Simulation summary

Calculations on Cs2Br2Cl3F (P3m1) with r²SCAN yield a mixing energy relative to CsBrF<sub>2</sub> and CsBrCl<sub>2</sub> in the P63/mmc structure of 14.40 meV/atom. Calculations on CsBrClF (P6<sub>3</sub>mc) with r²SCAN yield a mixing energy relative to CsBrF<sub>2</sub> and CsBrCl<sub>2</sub> in the P63/mmc structure of -0.103 meV/atom.